Calculated properties

MoNbTaW (F-43m, no. 216) was studied in HSE (remark: without LO-TO splitting), where its highest zone-center phonon equals 245 cm-1. MgZrIrRh (P-42m) was studied in MACE-MPA-0 (machine-learned potential), where its volume equals 16.5 Å³/atom. Na3Cu3Zn2NiO6 (P31m) was studied in PET-OMat-S (machine-learned potential) (remark: without LO-TO splitting), where its highest zone-center phonon equals 466 cm-1. BrCsGeO6 (P312, no. 149) was studied in AM05, where its shear modulus (Hill average) equals 26.04 GPa, its Young's modulus (Hill average) equals 67.56 GPa, its elastic constant C11 equals 149.8 GPa, its elastic constant C12 equals 64.57 GPa and its elastic constant C13 equals 16.39 GPa.